Computed values

When a neutral oxygen vacancy in Li2Ti3O7 (space group No. 11) (O-rich conditions) is calculated with r2SCAN, the E_form is 5.64 eV.

When a neutral silver vacancy in CuAu-ordered AgInS2 (Ag-rich conditions) is calculated with r2SCAN+rVV10, the E_form is 0.87 eV.

When a neutral oxygen vacancy in Cs2Hf2O5 (space group No. 12) (O-rich conditions) is calculated with r2SCAN, the E_form is 6.05 eV.

When a neutral O vacancy in cubic SrRuO3 (space group Pm-3m) (O-rich) is calculated with r2SCAN, the E_form is 3.17 eV.

When a neutral chlorine vacancy in Ba2Zr6BCl17 (space group No. 87) (Cl-rich conditions) is calculated with r2SCAN+rVV10, the E_form is 4.23 eV.

When a neutral copper vacancy in sulvanite-type Cu3VTe4 (space group No. 215) (Cu-rich conditions) is calculated with r2SCAN, the E_form is 0.83 eV.

We ran r2SCAN on a neutral barium vacancy in Ba2ScPt7As3 (space group No. 119) (Ba-rich conditions) and found that its E_form is 3.77 eV.

We ran r2SCAN on a neutral iron vacancy in Mg2FeIr5B2 (space group No. 127) (Fe-rich conditions) and found that its E_form is 2.22 eV.

When a neutral S vacancy in HgBeS2 (space group I-42d) (S-rich) is calculated with r2SCAN, the E_form is 1.93 eV.

When a neutral molybdenum vacancy in Mo2SeS3 (space group No. 156) (Mo-rich conditions) is calculated with r2SCAN+rVV10, the E_form is 6.68 eV.

When a neutral tin vacancy in BaRhSn4 (space group No. 63) (Sn-rich conditions) is calculated with r2SCAN, the E_form is 0.55 eV.

When a neutral sulfur vacancy in Y12Si5S28 (space group No. 143) (S-rich conditions) is calculated with r2SCAN, the E_form is 2.63 eV.